Computed values

Compound  Case  Theory  Remark  ΔΔE_TS (covered − clean, each vs. gas phase) [eV]
surface reaction (CH3)3CNH2_ads → CH3C(CH2)(CH3)NH2_ads + H_ads on Ru(0001) with 7.9 × 10¹⁴ cm⁻² of preadsorbed NH  surface cell area 1.02 nm²  r2SCAN+rVV10//rev-vdW-DF2  the same calculation in rev-vdW-DF2 missed its lab check on clean surfaces' barriers  0.77
surface reaction CH3CH(CH3)OH_ads → CH3CH(CH3)O_ads + H_ads on Rh(111) with 3.0 × 10¹⁴ cm⁻² of preadsorbed CH2CHCH2  surface cell area 1.01 nm²  rev-vdW-DF2  this method missed its lab check on clean surfaces' barriers; it binds differently on the clean surface  0.07